When NiHf2P (space group P21/m) (after r2SCAN structural relaxation, unit cell with b < a < c) is calculated with r²SCAN + Boltzmann transport with a constant relaxation time (remark: this method missed its lab check on Hall coefficients for a constant mean free path; a component's sign depends on the scattering that is assumed; so anisotropic that a polycrystal's value can lie far from the mean), the directionally averaged low-field Hall coefficient R0 at T = 295 K is 3.39 ×10⁻¹⁰ m³/C.

When the gas-phase dissociative electron attachment e⁻ + BEtCl2 → BEtCl + Cl⁻ is calculated with B2GP-PLYP-D3(BJ)//ωB97X-D3(BJ) (remark: not checked against measurements), the reaction threshold energy from thermochemistry at 0 K is 1.64 eV.

When Br in place of one Si atom 1.5 Å below the Si-terminated IrSi(011) surface (axes b < a < c) is calculated with rev-vdW-DF2 (remark: this method missed its lab check on pure metals; metastable, as the impurity lies over 1 eV lower away from the site; reference state: a whole plane shifted sideways, so it may depend on the slab's size), the segregation energy relative to the equivalent site 4.5 Å below the surface (negative if this site is favored) is -0.01 eV.

We ran rev-vdW-DF2 on SiCl2SiCl3 adsorbed on the silicon-terminated (112) face of tetragonal MoSi2 already covered with 7.3 nitrogen atoms per square nanometer (1.24 nm² of surface per periodic cell) (remark: the surface itself rearranges; the layer has a lower arrangement that the search missed; may include a further rebuilding of the surface) and found that its adsorbate net charge from Bader charge analysis is -0.19 e, its change in work function due to adsorption is 0.26 eV and its maximum harmonic vibrational wavenumber of the adsorbate is 571 cm^-1.

We ran r2SCAN on a Ga atom (bonded to 4 O; 3.48 Å from the defect) at interstitial H (charge +1; as a hydroxyl; nearest metals Ga at 2.3 Å, Zn at 2.5 Å, Zn at 2.7 Å, In at 2.8 Å and In at 3.5 Å) in InGaZnO4 quenched into the amorphous state at 270 K ps⁻¹ (remark: not checked against measurements; a learned potential made the glass; includes a lasting rearrangement of the glass; without the cell's charged background, about 0.2 eV higher per unit of positive charge; with the core hole its sign may differ) and found that its initial-state Ga 1s core-level shift (CLS) from the mean Ga binding energy in the defect-free film is -0.07 eV and its Ga 1s binding energy shift in the initial-state approximation, relative to the same atom without the defect is 0.08 eV.

When gaseous MoF3(NH2) (name: amidotrifluoromolybdenum) is calculated with ωB97X-D3(BJ), the shortest central atom–ligand distance d(Mo–F) is 1.863 Å, the longest center-to-ligand Mo–F distance is 1.878 Å, the distance between Mo and N is 1.903 Å, the smallest F–Mo–F valence angle is 107 °, the max. bond angle F-Mo-F is 116 ° and the smallest F–Mo–N valence angle is 91 °.

When the reaction SiH4(g) → SiH3* + H* (dissociative adsorption; SiH3 goes to the Ge atom and H to the Si atom) at the two atoms of one dimer (bare Si and bare Ge) on clean Si0.75Ge0.25(001)-2×1, strained to the lattice of Si (−1.0%) (2.36 nm² cell) is calculated with RPBE//r²SCAN+rVV10 (remark: not checked against measurements; one random arrangement of the alloy), the binding energy before reaction (negative if bound) is 0.17 eV and the overall reaction energy, from the separated reactants to the product is -1.24 eV.

When an isolated [110] nanowire with a diameter of 0.8 nm, made of W (tungsten) (space group Im-3m) (14 atoms per unit cell) is calculated with r2SCAN (remark: this method missed its lab check on elements' work functions; magnetic here, unlike the bulk, perhaps spuriously), the electron work function is 3.96 eV.

When an O atom (neighbours In at 2.14 Å (which has 6 O), In at 2.17 Å (4 O), Zn at 2.20 Å (5 O), In at 2.21 Å (6 O); 3.76 Å from the defect) at an O vacancy holding one H (charge 0; as H on metal; the missing O was bonded to 3 In and 1 Ga; nearest metals In at 2.0 Å, Ga at 2.1 Å, In at 2.2 Å, In at 2.3 Å and Zn at 3.2 Å) in amorphous In-Ga-Zn oxide (In:Ga:Zn = 3:1:2) is calculated with LAK on r²SCAN geometries (remark: not checked against measurements; a learned potential made the glass; it may ionize in a larger cell; this form is never the stable one in HSE06), the isotropic ¹⁷O hyperfine constant a_iso is -37.9 MHz, the principal value of A(¹⁷O) with the smallest magnitude is -28.7 MHz, the oxygen-17 principal hyperfine parameter A of intermediate magnitude is -28.9 MHz and the oxygen-17 principal hyperfine parameter A of largest magnitude is -56.2 MHz.

When an interstitial O2 molecule in amorphous Ga-Zn oxide (Ga:Zn = 1:1) (at a site beside a void where it rests at charge 0 as a triplet O2 molecule, with O bonded to Zn at 2.46 Å, and O bonded to no metal) is calculated with HISS (remark: a learned potential made the glass; not checked against measurements, and a related check on crystals missed; one site in one model), the Ec − ε(0/2-) is 1.20 eV, the Ec − ε(0/-) is 1.12 eV and the Ec − ε(-/2-) is 1.27 eV.

When an isolated pair of neutral Na and Ni atoms (lowest electronic state found, relative to the separate atoms) is calculated with scalar-relativistic PBE0 (remark: not checked against measurements), the E_int at R = 0.45 Å is 821.8 eV, the E_int at R = 0.5 Å is 598.7 eV, the E_int at R = 0.6 Å is 339.7 eV, the E_int at R = 0.7 Å is 205.8 eV, the E_int at R = 0.8 Å is 127.4 eV and the E_int at R = 0.9 Å is 77.96 eV.

When interstitial oxygen in an a-HfO2 stack contacted on both sides by TaN(001) electrodes (interface 1, 2.1 Å from the electrode's surface plane, 8.0×10¹³ /cm²) is calculated with LAK (remark: one site in one model; only its sign was checked against measurements), the shift in electron barrier height (positive if the EWF increases) is -0.06 eV.